Q: What does r2SCAN+rVV10 give for a periodically repeated stack of (001)-oriented TiO2 and HfO2 layers on a common anatase lattice (1 and 1 cation planes in turn, stress-free, space group C2, the ideal anatase cell's axes a ≤ b) (remark: this method missed its lab check; the cell is polar, so this may be a frozen ferroelectric's response)?
A: The soft-mode frequency along a is 97 cm-1, the soft-mode frequency along b is 97 cm-1, the soft-mode frequency along c is 97 cm-1, the soft-mode share of the ionic permittivity along a is 0.53, the soft-mode share of the ionic permittivity along b is 0.53 and the soft-mode share of the ionic permittivity along c is 0.41.

Task: estimate the GGA-PBEsol result for perovskite-type PbTiO3 ((001) epilayer, +2% equibiaxial strain, Amm2, pseudocubic axes chosen so that a ≤ b) (remark: the same calculation in r2SCAN+rVV10 missed its lab check; the cell is polar, so this may be a frozen ferroelectric's response; r2SCAN+rVV10 missed a lab check of how strain shifts anatase's soft mode).
Answer: soft-mode frequency along a 45 cm-1, soft-mode frequency along b 45 cm-1, soft-mode frequency along c 70 cm-1, soft-mode share of the ionic permittivity along a 0.89, soft-mode share of the ionic permittivity along b 0.89 and soft-mode share of the ionic permittivity along c 0.72

Q: What does GGA-PBEsol give for perovskite-type BaTiO3 ((110) epilayer, -2% equibiaxial strain, Amm2, pseudocubic axes chosen so that a ≤ b) (remark: the same calculation in r2SCAN+rVV10 missed its lab check; the cell is polar, so this may be a frozen ferroelectric's response; r2SCAN+rVV10 missed a lab check of how strain shifts anatase's soft mode)?
A: The soft-mode frequency along a is 188 cm-1, the soft-mode frequency along b is 188 cm-1, the soft-mode frequency along c is 106 cm-1, the soft-mode share of the ionic permittivity along a is 0.15, the soft-mode share of the ionic permittivity along b is 0.15 and the soft-mode share of the ionic permittivity along c is 0.99.

Q: What does GGA-PBEsol give for rutile TiO2 ((110) film clamped to the lattice of MoO2, space group Imma, the ideal rutile cell's axes a ≤ b) (remark: the same calculation in r2SCAN+rVV10 missed its lab check; r2SCAN+rVV10 missed a lab check of how strain shifts anatase's soft mode; undoped rutile TiO2 comes out much too soft)?
A: The soft-mode frequency along a is 169 cm-1, the soft-mode frequency along b is 169 cm-1, the soft-mode frequency along c is 139 cm-1, the soft-mode share of the ionic permittivity along a is 0.65, the soft-mode share of the ionic permittivity along b is 0.65 and the soft-mode share of the ionic permittivity along c is 0.12.

Q: What does DFT-LDA give for rutile TiO2 with 4 F for O and 1 Ti vacancy in 8 formula units (lowest arrangement found, stress-free, space group C2/m, the ideal rutile cell's axes a ≤ b) (remark: the same calculation in r2SCAN+rVV10 missed its lab check; undoped rutile TiO2 comes out much too soft)?
A: The soft-mode frequency along a is 84 cm-1, the soft-mode frequency along b is 84 cm-1, the soft-mode frequency along c is 84 cm-1, the soft-mode share of the ionic permittivity along a is 0.28, the soft-mode share of the ionic permittivity along b is 0.28 and the soft-mode share of the ionic permittivity along c is 0.11.

Task: estimate the r2SCAN+rVV10 result for perovskite LaAlO3 ((110) film at +2% biaxial strain, space group C2/c, pseudocubic axes a ≤ b) (remark: this method missed its lab check; r2SCAN+rVV10 missed a lab check of how strain shifts anatase's soft mode).
Answer: soft-mode frequency along a 161 cm-1, soft-mode frequency along b 159 cm-1, soft-mode frequency along c 159 cm-1, soft-mode share of the ionic permittivity along a 0.43, soft-mode share of the ionic permittivity along b 0.11 and soft-mode share of the ionic permittivity along c 0.66

Task: estimate the DFT-LDA result for the 4-formula-unit SrTiO3 perovskite supercell with 1 Al substituted for Ti and 1 F for O (most stable configuration found, fully relaxed, P4 symmetry, pseudocubic a ≤ b ≤ c) (remark: the same calculation in r2SCAN+rVV10 missed its lab check; omits the quantum motion that keeps real SrTiO3 non-polar).
Answer: soft-mode frequency along a 106 cm-1, soft-mode frequency along b 106 cm-1, soft-mode frequency along c 112 cm-1, soft-mode share of the ionic permittivity along a 0.37, soft-mode share of the ionic permittivity along b 0.37 and soft-mode share of the ionic permittivity along c 0.43

Task: estimate the DFT-LDA result for the 4-formula-unit SrTiO3 perovskite supercell with 1 Y substituted for Ti and 1 F for O (most stable configuration found, fully relaxed, P1 symmetry, pseudocubic a ≤ b ≤ c) (remark: the same calculation in r2SCAN+rVV10 missed its lab check; the cell is polar, so this may be a frozen ferroelectric's response; omits the quantum motion that keeps real SrTiO3 non-polar).
Answer: soft-mode frequency along a 65 cm-1, soft-mode frequency along b 240 cm-1, soft-mode frequency along c 263 cm-1, soft-mode share of the ionic permittivity along a 0.24, soft-mode share of the ionic permittivity along b 0.11 and soft-mode share of the ionic permittivity along c 0.18

Q: What does r2SCAN+rVV10 give for an anatase TiO2 supercell of 16 formula units with 1 Ga substituting for Ti and 1 Cl for O (lowest-energy configuration found, zero stress, space group P1, axes of the ideal anatase cell with a ≤ b) (remark: this method missed its lab check; the cell is polar, so this may be a frozen ferroelectric's response)?
A: The soft-mode frequency along a is 254 cm-1, the soft-mode frequency along b is 242 cm-1, the soft-mode frequency along c is 324 cm-1, the soft-mode share of the ionic permittivity along a is 0.21, the soft-mode share of the ionic permittivity along b is 0.47 and the soft-mode share of the ionic permittivity along c is 0.35.

Task: estimate the r2SCAN+rVV10 result for perovskite KNbO3 ((001) film at -2% biaxial strain, space group P4mm, pseudocubic axes a ≤ b) (remark: this method missed its lab check; the cell is polar, so this may be a frozen ferroelectric's response; r2SCAN+rVV10 missed a lab check of how strain shifts anatase's soft mode).
Answer: soft-mode frequency along a 80 cm-1, soft-mode frequency along b 80 cm-1, soft-mode frequency along c 192 cm-1, soft-mode share of the ionic permittivity along a 0.97, soft-mode share of the ionic permittivity along b 0.98 and soft-mode share of the ionic permittivity along c 0.12

Task: estimate the r2SCAN+rVV10 result for perovskite-type SrSnO3 (coherently strained (111) film, biaxial ε∥ = -2%, P21/c symmetry, referred to pseudocubic axes with c ≥ b ≥ a) (remark: this method missed its lab check; r2SCAN+rVV10 missed a lab check of how strain shifts anatase's soft mode).
Answer: soft-mode frequency along a 151 cm-1, soft-mode frequency along b 249 cm-1, soft-mode frequency along c 249 cm-1, soft-mode share of the ionic permittivity along a 0.13, soft-mode share of the ionic permittivity along b 0.10 and soft-mode share of the ionic permittivity along c 0.10

Q: What does r2SCAN+rVV10 give for anatase TiO2 with 3 Ga_Ti + 1 Ga_i per 16 f.u. (lowest-energy configuration found, zero stress, space group P1, axes of the ideal anatase cell with a ≤ b) (remark: this method missed its lab check; the cell is polar, so this may be a frozen ferroelectric's response)?
A: The soft-mode frequency along a is 258 cm-1, the soft-mode frequency along b is 238 cm-1, the soft-mode frequency along c is 313 cm-1, the soft-mode share of the ionic permittivity along a is 0.35, the soft-mode share of the ionic permittivity along b is 0.21 and the soft-mode share of the ionic permittivity along c is 0.09.

Task: estimate the DFT-LDA result for rutile TiO2 with 2 Sc_Ti and 2 H_i per 8-f.u. cell (most stable of the configurations tested, unstressed P1 structure, axes as in ideal rutile with a ≤ b) (remark: the same calculation in r2SCAN+rVV10 missed its lab check; undoped rutile TiO2 comes out much too soft).
Answer: soft-mode frequency along a 118 cm-1, soft-mode frequency along b 198 cm-1, soft-mode frequency along c 275 cm-1, soft-mode share of the ionic permittivity along a 0.14, soft-mode share of the ionic permittivity along b 0.25 and soft-mode share of the ionic permittivity along c 0.45

Q: What does r2SCAN+rVV10 give for rutile TiO2 with 2 La for Ti and 1 O vacancy in 8 formula units (lowest arrangement found, (110) film at +2% biaxial strain, space group P1, the ideal rutile cell's axes a ≤ b) (remark: this method missed its lab check; the rutile cell is partly reconstructed; for one orientation of the dopants; r2SCAN+rVV10 missed a lab check of how strain shifts anatase's soft mode; undoped rutile TiO2 comes out much too soft)?
A: The soft-mode frequency along a is 190 cm-1, the soft-mode frequency along b is 148 cm-1, the soft-mode frequency along c is 200 cm-1, the soft-mode share of the ionic permittivity along a is 0.12, the soft-mode share of the ionic permittivity along b is 0.11 and the soft-mode share of the ionic permittivity along c is 0.17.

Q: What does r2SCAN+rVV10 give for TiO2:Ga,W (rutile, 2 Ga_Ti + 1 W_Ti in 8 f.u.) (most stable of the configurations tested, unstressed C2 structure, axes as in ideal rutile with a ≤ b) (remark: this method missed its lab check; functionals disagree on whether it's polar; the cell is polar, so this may be a frozen ferroelectric's response; undoped rutile TiO2 comes out much too soft)?
A: The soft-mode frequency along a is 56 cm-1, the soft-mode frequency along b is 56 cm-1, the soft-mode frequency along c is 128 cm-1, the soft-mode share of the ionic permittivity along a is 0.62, the soft-mode share of the ionic permittivity along b is 0.62 and the soft-mode share of the ionic permittivity along c is 0.31.

Q: What does r2SCAN+rVV10 give for perovskite SrTiO3 with 1 W for Ti and 1 Sr vacancy in 8 formula units (lowest arrangement found, stress-free, space group R3, pseudocubic axes a ≤ b ≤ c) (remark: this method missed its lab check; the cell is polar, so this may be a frozen ferroelectric's response; omits the quantum motion that keeps real SrTiO3 non-polar)?
A: The soft-mode frequency along a is 123 cm-1, the soft-mode frequency along b is 123 cm-1, the soft-mode frequency along c is 123 cm-1, the soft-mode share of the ionic permittivity along a is 0.22, the soft-mode share of the ionic permittivity along b is 0.22 and the soft-mode share of the ionic permittivity along c is 0.22.

Q: What does r2SCAN+rVV10 give for a perovskite SrTiO3/CaZrO3 (001) superlattice (1 and 1 cation planes in turn, stress-free, space group Pc, pseudocubic axes a ≤ b) (remark: this method missed its lab check; the cell is polar, so this may be a frozen ferroelectric's response; omits the quantum motion that keeps real SrTiO3 non-polar)?
A: The soft-mode frequency along a is 64 cm-1, the soft-mode frequency along b is 64 cm-1, the soft-mode frequency along c is 64 cm-1, the soft-mode share of the ionic permittivity along a is 0.15, the soft-mode share of the ionic permittivity along b is 0.15 and the soft-mode share of the ionic permittivity along c is 0.41.

Q: What does GGA-PBEsol give for Pb-substituted anatase TiO2 with 1 Pb on the Ti sublattice and 1 vacancy on the O sublattice per 16 f.u. (most stable configuration found, fully relaxed, Pm symmetry, ideal anatase axes, a ≤ b) (remark: the same calculation in r2SCAN+rVV10 missed its lab check; the cell is polar, so this may be a frozen ferroelectric's response)?
A: The soft-mode frequency along a is 247 cm-1, the soft-mode frequency along b is 20 cm-1, the soft-mode frequency along c is 325 cm-1, the soft-mode share of the ionic permittivity along a is 0.14, the soft-mode share of the ionic permittivity along b is 0.81 and the soft-mode share of the ionic permittivity along c is 0.22.

Q: What does GGA-PBEsol give for rutile TiO2 ((101) epilayer on RhO2 with no strain relaxation, P21/c structure, axes of the rutile prototype) (remark: the same calculation in r2SCAN+rVV10 missed its lab check; r2SCAN+rVV10 missed a lab check of how strain shifts anatase's soft mode; undoped rutile TiO2 comes out much too soft)?
A: The soft-mode frequency along a is 83 cm-1, the soft-mode frequency along b is 133 cm-1, the soft-mode frequency along c is 83 cm-1, the soft-mode share of the ionic permittivity along a is 0.69, the soft-mode share of the ionic permittivity along b is 0.89 and the soft-mode share of the ionic permittivity along c is 0.68.

Task: estimate the GGA-PBEsol result for a perovskite SrTiO3/CaHfO3 (111) superlattice (3 and 1 cation planes in turn, stress-free, space group R3, pseudocubic axes a ≤ b ≤ c) (remark: the same calculation in r2SCAN+rVV10 missed its lab check; the cell is polar, so this may be a frozen ferroelectric's response; omits the quantum motion that keeps real SrTiO3 non-polar).
Answer: soft-mode frequency along a 165 cm-1, soft-mode frequency along b 165 cm-1, soft-mode frequency along c 166 cm-1, soft-mode share of the ionic permittivity along a 0.13, soft-mode share of the ionic permittivity along b 0.38 and soft-mode share of the ionic permittivity along c 0.30

Q: What does r2SCAN+rVV10 give for Zn-substituted anatase TiO2 with 1 Zn on the Ti sublattice and 1 vacancy on the O sublattice per 16 f.u. (most stable configuration found, fully relaxed, Pm symmetry, ideal anatase axes, a ≤ b) (remark: this method missed its lab check; the cell is polar, so this may be a frozen ferroelectric's response)?
A: The soft-mode frequency along a is 145 cm-1, the soft-mode frequency along b is 137 cm-1, the soft-mode frequency along c is 325 cm-1, the soft-mode share of the ionic permittivity along a is 0.13, the soft-mode share of the ionic permittivity along b is 0.19 and the soft-mode share of the ionic permittivity along c is 0.54.

Q: What does DFT-LDA give for Lu-substituted anatase TiO2 with 2 Lu on the Ti sublattice and 1 vacancy on the O sublattice per 16 f.u. (most stable configuration found, fully relaxed, Pm symmetry, ideal anatase axes, a ≤ b) (remark: the same calculation in r2SCAN+rVV10 missed its lab check; functionals disagree on whether it's polar; the cell is polar, so this may be a frozen ferroelectric's response)?
A: The soft-mode frequency along a is 48 cm-1, the soft-mode frequency along b is 43 cm-1, the soft-mode frequency along c is 319 cm-1, the soft-mode share of the ionic permittivity along a is 0.25, the soft-mode share of the ionic permittivity along b is 0.63 and the soft-mode share of the ionic permittivity along c is 0.13.

Task: estimate the DFT-LDA result for rutile TiO2 (film of Cm symmetry, (111) orientation, epitaxially clamped to IrO2, axes of the rutile aristotype, a ≤ b convention) (remark: the same calculation in r2SCAN+rVV10 missed its lab check; functionals disagree on whether it's polar; its symmetry isn't settled; r2SCAN+rVV10 missed a lab check of how strain shifts anatase's soft mode; undoped rutile TiO2 comes out much too soft).
Answer: soft-mode frequency along a 10 cm-1, soft-mode frequency along b 10 cm-1, soft-mode frequency along c 10 cm-1, soft-mode share of the ionic permittivity along a 0.22, soft-mode share of the ionic permittivity along b 0.22 and soft-mode share of the ionic permittivity along c 0.32

Q: What does GGA-PBEsol give for Ruddlesden-Popper Sr2HfO4 ((001) film at +2% biaxial strain, space group P42/ncm, the ideal Ruddlesden-Popper cell's axes a ≤ b) (remark: the same calculation in r2SCAN+rVV10 missed its lab check; r2SCAN+rVV10 missed a lab check of how strain shifts anatase's soft mode)?
A: The soft-mode frequency along a is 162 cm-1, the soft-mode frequency along b is 162 cm-1, the soft-mode frequency along c is 152 cm-1, the soft-mode share of the ionic permittivity along a is 0.38, the soft-mode share of the ionic permittivity along b is 0.38 and the soft-mode share of the ionic permittivity along c is 0.27.

Task: estimate the GGA-PBEsol result for perovskite-type CaTiO3 in which zirconium replaces 7 of the titanium atoms in 8 formula units (one special quasirandom structure relaxed to zero stress, space group P-1, pseudocubic a ≤ b ≤ c) (remark: the same calculation in r2SCAN+rVV10 missed its lab check).
Answer: soft-mode frequency along a 50 cm-1, soft-mode frequency along b 96 cm-1, soft-mode frequency along c 93 cm-1, soft-mode share of the ionic permittivity along a 0.27, soft-mode share of the ionic permittivity along b 0.23 and soft-mode share of the ionic permittivity along c 0.11

Q: What does GGA-PBEsol give for perovskite-phase BaTiO3 with 1 aluminum and 1 tantalum co-substituted for titanium in every 8 formula units (minimum-energy configuration among those sampled, fully optimized, Cm symmetry, a ≤ b ≤ c in pseudocubic notation) (remark: the same calculation in r2SCAN+rVV10 missed its lab check; the cell is polar, so this may be a frozen ferroelectric's response)?
A: The soft-mode frequency along a is 140 cm-1, the soft-mode frequency along b is 140 cm-1, the soft-mode frequency along c is 212 cm-1, the soft-mode share of the ionic permittivity along a is 0.25, the soft-mode share of the ionic permittivity along b is 0.25 and the soft-mode share of the ionic permittivity along c is 0.15.

Q: What does GGA-PBEsol give for rutile TiO2 with 4 Al_Ti and 2 V_O per 12-f.u. cell (lowest arrangement found, stress-free, space group Pmma, the ideal rutile cell's axes a ≤ b) (remark: the same calculation in r2SCAN+rVV10 missed its lab check; undoped rutile TiO2 comes out much too soft)?
A: The soft-mode frequency along a is 129 cm-1, the soft-mode frequency along b is 129 cm-1, the soft-mode frequency along c is 168 cm-1, the soft-mode share of the ionic permittivity along a is 0.11, the soft-mode share of the ionic permittivity along b is 0.11 and the soft-mode share of the ionic permittivity along c is 0.36.

Task: estimate the DFT-LDA result for perovskite-type SrHfO3 ((001) epitaxial film at a biaxial misfit strain of -3%, I4/mcm phase, pseudocubic axes chosen so that a ≤ b) (remark: the same calculation in r2SCAN+rVV10 missed its lab check; its symmetry isn't settled; r2SCAN+rVV10 missed a lab check of how strain shifts anatase's soft mode).
Answer: soft-mode frequency along a 130 cm-1, soft-mode frequency along b 130 cm-1, soft-mode frequency along c 212 cm-1, soft-mode share of the ionic permittivity along a 0.32, soft-mode share of the ionic permittivity along b 0.32 and soft-mode share of the ionic permittivity along c 0.89

Task: estimate the DFT-LDA result for anatase TiO2 co-doped with 1 Sr and 2 Ta on Ti sites per 16 formula units (lowest-energy configuration found, zero stress, space group C2, axes of the ideal anatase cell with a ≤ b) (remark: the same calculation in r2SCAN+rVV10 missed its lab check).
Answer: soft-mode frequency along a 233 cm-1, soft-mode frequency along b 233 cm-1, soft-mode frequency along c 239 cm-1, soft-mode share of the ionic permittivity along a 0.19, soft-mode share of the ionic permittivity along b 0.19 and soft-mode share of the ionic permittivity along c 0.16

Task: estimate the DFT-LDA result for perovskite SrTiO3 with 2 Ta substituting for Ti and 1 Sr vacancy per 8 formula units (most stable configuration found, fully relaxed, P2 symmetry, pseudocubic a ≤ b ≤ c) (remark: the same calculation in r2SCAN+rVV10 missed its lab check; the cell is polar, so this may be a frozen ferroelectric's response; omits the quantum motion that keeps real SrTiO3 non-polar).
Answer: soft-mode frequency along a 86 cm-1, soft-mode frequency along b 115 cm-1, soft-mode frequency along c 156 cm-1, soft-mode share of the ionic permittivity along a 0.28, soft-mode share of the ionic permittivity along b 0.16 and soft-mode share of the ionic permittivity along c 0.12

Task: estimate the DFT-LDA result for the 8-formula-unit CaTiO3 perovskite supercell with 1 Y substituted for Ti and 1 F for O (most stable configuration found, fully relaxed, P1 symmetry, pseudocubic a ≤ b ≤ c) (remark: the same calculation in r2SCAN+rVV10 missed its lab check; the cell is polar, so this may be a frozen ferroelectric's response).
Answer: soft-mode frequency along a 139 cm-1, soft-mode frequency along b 96 cm-1, soft-mode frequency along c 114 cm-1, soft-mode share of the ionic permittivity along a 0.12, soft-mode share of the ionic permittivity along b 0.28 and soft-mode share of the ionic permittivity along c 0.12

Q: What does r2SCAN+rVV10 give for Sr2ZrO4 (Ruddlesden-Popper) (fully relaxed, space group P42/ncm, axes of the ideal Ruddlesden-Popper cell with a ≤ b) (remark: this method missed its lab check)?
A: The soft-mode frequency along a is 144 cm-1, the soft-mode frequency along b is 144 cm-1, the soft-mode frequency along c is 177 cm-1, the soft-mode share of the ionic permittivity along a is 0.22, the soft-mode share of the ionic permittivity along b is 0.22 and the soft-mode share of the ionic permittivity along c is 0.29.